First-principles data

Formula, System, Theory, Remark, Result
amorphous HfO₂ with a surface OH density of 6.7 nm⁻², "C atom (in C4H10Al; bonded to 2 H, C and Al; one of 2 alike) of the adsorbed product of the step O-H* + AlEt3 → O-AlEt2* + C2H6, surface concentration Γ = 0.84 nm⁻²", r2SCAN ΔSCF on r2SCAN+rVV10 geometries, "its lab check passed, but had no case like this; one small patch, and a learned potential made the glass; the product may have lower forms", C 1s XPS peak position on a binding-energy scale zeroed at the adsorbate-free surface's vacuum level and calibrated with one measured line 287.54 eV
"bare CoSi2(111), ending in a Si-Co-Si trilayer", "C atom (bonded to 3 H and N; one of 8 alike) of intact adsorbed Zr(NMe2)4, coverage 0.91 per nm²", PBEsol ΔSCF on r2SCAN+rVV10 geometries, "its lab check passed, but had no case like this", carbon 1s electron binding energy below the Fermi level after calibration against a single experimental peak 285.41 eV
gaseous dicobalt hexacarbonyl tert-butylacetylene (CCTBA), "C atom (bonded to O and Co; one of 6 alike), isolated molecule", r2SCAN ΔSCF on r2SCAN+rVV10 geometries, -, "C 1s ionization potential (IP, relative to vacuum, aligned to one experimental line) 293.16 eV; XPS chemical shift of C 1s vs. C bonded to 4 H in CH₄(g) 2.32 eV; initial-state term of ΔE_B(C 1s) relative to C attached to 4 H in CH₄ gas 3.94 eV; C 1s BE shift due to final-state effects, referenced to C with 4 bonded H neighbors in CH₄ vapor -1.62 eV"
α-cristobalite SiO2(101) with 4.9 single silanols per nm², "C atom (in C10H23MoN3; bonded to 3 H and C; one of 6 alike) of the adsorbed product of the step O-Mo(NtBu)2(NMe2)* + O → O-Mo(NtBu)2(NMeCH2)* + OH (earlier: Mo(NtBu)2(NMe2)2 binds at O-H and loses NMe2 as HNMe2), coverage 0.61 per nm²", r2SCAN ΔSCF on r2SCAN+rVV10 geometries, "its lab check passed, but had no case like this; the product may have lower forms", C 1s XPS peak position on a binding-energy scale zeroed at the adsorbate-free surface's vacuum level and calibrated with one measured line 289.91 eV